First-principles data

Formula	Space group	Case	Theory	Remark	Result	experiment
Ba2Ag2SeTeH2	P4mm	-	HISS+SOC	-	stiffness matrix element C13 30.20 GPa; stiffness matrix element C33 39.33 GPa; stiffness matrix element C44 28.88 GPa; Poisson's ratio ν_H in the Hill approximation 0.268; longitudinal wave speed c_L in a polycrystal 3.310 km s⁻¹; polycrystalline transverse sound velocity 1.864 km s⁻¹	-
trigonal SnSeTe	P3̄m1	lattice parameters set to PtSeTe values	rVV10	without LO-TO splitting	highest optical phonon frequency at Γ 195 cm-1	-
orthorhombic Mg₂TaN₃	Cmc2₁	-	GGA-PBEsol	-	relative energy E_rel (reference: C2/c structure) 62.42 meV/atom	-
orthorhombic In₄AuSb₂As₃	Imm2	-	rev-vdW-DF2	-	calculated E_gap 0.00 eV	-
orthorhombic Au₃Pd₂	Immm	-	HSE	without LO-TO splitting	highest optical phonon frequency at Γ 171 cm-1	-
tetragonal Tl₂CuSbS₄	I4̄2m	-	WC	-	average DOS within approximately ±0.2 eV of the Fermi level 0.400 states/eV per atom	-
hexagonal FrZnI₃	P6₃/mmc	-	r²SCAN	-	maximum zone-centre phonon frequency ω_max of the modelled cell 148.7 cm-1	-
rhombohedral AlZn₃	R3̄m	under biaxial strain of -3% in the (0001) plane	HSE	doubtful: it relaxed to a cell whose proportions differ from the given one's by over 8%	wavenumber of the lowest-lying optical phonon at the Brillouin zone centre (negative if imaginary) 106.9 cm-1	-
monoclinic GaAl₂InPAs₃	Pm	-	SevenNet-l3i5+D3(BJ) (machine-learned potential)	-	cell volume per atom 23.4 Å^3/atom	-
tetragonal MgAg₂GeS₄	I4̄2m	-	SevenNet-l3i5 (machine-learned potential)	-	heat of formation -0.53 eV/atom	-
monoclinic BaTaNbO₆	Cm	-	AM05	-	conduction-band effective mass 1.19 m0	-
tetragonal ordered Sc₀.₅Al₀.₅N	I4₁/amd	under biaxial strain of +0.75% in the (001) plane	optPBE-vdW	-	calculated E_gap 1.07 eV	-
tetragonal zinc sulfide	P4₂/mnm	-	AM05	-	heat of formation -0.68 eV/atom	ZnS (phase not stated): formation enthalpy -205.98 kJ/mol (298.15 K)
rhombohedral Zr₂Ir₃Cd₂	R3̄m	-	r²SCAN	without LO-TO splitting	highest optical phonon frequency at Γ 201 cm-1	-
L12 MnNi3	Pm-3m	-1% uniaxial strain along [110]	HSE12s	-	calculated E_gap 0.00 eV	unstrained MnNi3 (ordered fcc, Pm-3m): band gap 0 eV (metallic, no gap)
FeMnO3	R-3	-	GGA-PBEsol	-	cell volume per atom 9.4 Å^3/atom	-